{"compound": "Mg2Pb3S5", "space_group": "R-3m", "system": "uniaxial strain ε = +2% along [1-100]", "method": "DFT (LDA)", "average volume per atom [Å³/atom]": 22}
{"compound": "SrZnNBr", "space_group": "R-3m", "method": "PET-MAD-S 1.6+D3(BJ) (machine-learned potential)", "remark": "without LO-TO splitting", "highest phonon wavenumber at q = 0 (without LO–TO splitting) [1/cm]": 488}
{"compound": "RuCu2Al", "space_group": "Pmmm", "method": "PET-OMAD-S (machine-learned potential)", "remark": "without LO-TO splitting", "highest phonon wavenumber at q = 0 (without LO–TO splitting) [1/cm]": 364}
{"compound": "AuAlO2", "space_group": "Pna21", "method": "optPBE-vdW", "conduction-band effective mass [m_0]": 0.94}
{"compound": "Ca2Ti2SnSiO10", "space_group": "C2", "system": "biaxially strained by +2.25% in the (010) plane, cell otherwise fixed", "method": "DFT (r2SCAN)", "elastic strain energy [meV atom⁻¹]": 9.453, "mean biaxial stress (tension positive) [GPa]": 5.165}
{"compound": "stannite Cu2ZnGeSe4", "system": "uniaxial strain ε = -1.2% along [100]", "method": "vdW-DF3-opt1", "calculated band gap Eg [eV]": 0.0, "lab value": "unstrained Cu2ZnGeSe4 (tetragonal): band gap 1.63 eV"}
{"compound": "ScAl2N3", "space_group": "I-4m2", "system": "-0.75% uniaxial strain along [100]", "method": "DFT (PBEsol)", "remark": "without LO-TO splitting", "highest phonon wavenumber at q = 0 (without LO–TO splitting) [1/cm]": 749}
{"compound": "Rb5CuSbAs", "space_group": "R3m", "method": "PET-MAD-S 1.6 (machine-learned potential)", "softest optical mode frequency at q = 0 (negative if unstable) [1/cm]": 38.98}
{"compound": "LaCoC2", "space_group": "Amm2", "method": "DFT (LDA)", "electronic density of states near the Fermi level (within about 0.2 eV) [states/eV per atom]": 0.396, "average Fermi velocity [10⁵ m/s]": 2.078}
{"compound": "GaAlB2As4", "space_group": "Amm2", "method": "OFR2", "direction-averaged hole mass mh (harmonic mean) [m_0]": 0.191}
{"compound": "Sn2Ge2S2TeSe", "space_group": "Pm", "method": "rev-vdW-DF2", "SnGeSSe–SnGeSTe mixing energy (Pmn21 endmembers as reference) [meV atom⁻¹]": 4.466}
{"compound": "RbLiMgO2", "space_group": "C2/m", "method": "DFT (PBEsol)", "Debye characteristic temperature from elastic data [K]": 363.1}